First-principles data

formula & system & theory & remark & result \\
\hline
amorphous gallium zinc oxide with an atomic Ga:Zn ratio of 1:5 & Zn atom (bonded to 4 O at 1.92 to 2.01 Å), defect-free, quenched sample 5 & LAK on r²SCAN geometries & such values missed their lab check; a learned potential made the glass & quadrupole coupling C_Q of ⁶⁷Zn 11.7 MHz \\
amorphous In-Zn oxide (In:Zn = 1:2) & Zn atom (neighbours O at 1.97, 2.00 and 2.04 Å; H at 1.67 Å; nearest metal Zn at 2.79 Å; 1.67 Å from the defect) at an O vacancy holding one H (charge +1; as H on metal; the missing O was bonded to 4 Zn; nearest metals Zn at 1.9 Å, Zn at 1.9 Å, Zn at 2.4 Å, Zn at 3.1 Å and Zn at 3.2 Å) & HSE06 on r²SCAN geometries & such values missed their lab check; a learned potential made the glass & quadrupole coupling C_Q of ⁶⁷Zn 15.3 MHz; field-gradient asymmetry η 0.40 \\